We ran r²SCAN on PdTl2F4 (C2/m) and found that its net moment is 0.0 μB per atom. When FeCsSe2 (C2/c) is calculated with HSE06, the net moment is 0.0 μB per atom. We ran HSE06 on Sb6O13 (C2) and found that its calculated least direct gap is 3.08 eV. When GaBr3 (orthorhombic) is measured, the density is 3.69 g/cm³ (298 K). We ran r²SCAN+D4 on gallium tribromide (P21/c) and found that its density is 3.93 g/cm³ and its energy above competing phases is -201 meV/atom. We ran r²SCAN+rVV10 on EuCsGeS4 (P21) and found that its shear modulus is 13 GPa and its Young's modulus is 33 GPa. We ran HSEsol on Cd2HgCs3As3 (P-62m) and found that its volume is 34 Å³ per atom. When NbTlO4 (P2/c) is calculated with HSE06, the calculated least direct gap is 3.68 eV. We ran r²SCAN+rVV10 on In2Te3 (Imm2) and found that its net moment is 0.0 μB per atom. When Ac2YO3I3 (P21/m) (spin-unpolarized) is calculated with r²SCAN+rVV10, the density is 6.77 g/cm³ and the cohesive energy is 5.83 eV/atom. When BiSnAsTe (R-3m) is calculated with r²SCAN+rVV10, the density is 7.62 g/cm³, the energy above competing phases is 34 meV/atom, the cohesive energy is 3.02 eV/atom and the states at Fermi level is 0.05 per eV per atom. When CrSiO4H (Pm) is calculated with r²SCAN+U, the largest atomic moment is 2.36 μB, the magnetisation is 0.00 T and the lead of parallel spins over the best other order is -101 meV per magnetic atom. Experiment gives MnO2 (P42/mnm) a density of 5.08 g/cm³ (tetragonal, 298 K). We ran r²SCAN+U+rVV10 on beta-manganese dioxide and found that its density is 5.25 g/cm³. When Gd4CN2Cl2 (P-3m1) is calculated with r²SCAN+rVV10, the volume is 19 Å³ per atom. We ran r²SCAN+U on FeBa2TlO5 (P4/mmm) and found that its density is 7.33 g/cm³ and its energy above competing phases is 70 meV/atom. We ran PBE on PrB2O4Br (P-1) and found that its volume is 14 Å³ per atom. We ran r²SCAN on BaLiBr3 (Cmcm) and found that its net moment is 0.0 μB per atom. We ran PBE on Hf2BiKO6 (Pmn21) and found that its volume is 14 Å³ per atom. We ran PBE on Ga2Mn6LiGe4 (P6/mmm) and found that its calculated band gap is 0.0 eV. We ran PBE on Pd4Se (P-421c) and found that its net moment is 0.0 μB per atom. We ran r²SCAN on GaTaRh2 (Fm-3m) and found that its centre of the filled Rh d states is -3.63 eV. We ran r²SCAN on L21 VFe2Si and found that its net moment is 0.0 μB per atom. When S2O7I6Cl4 (P1) is calculated with r²SCAN+D4, the calculated band gap is 1.7 eV. We ran HSE06 on potassium aluminum sulfate (P-3m1) and found that its calculated least direct gap is 7.85 eV. When Au2NaRbO4 (Cmmm) is calculated with HSE06, the calculated least direct gap is 3.50 eV.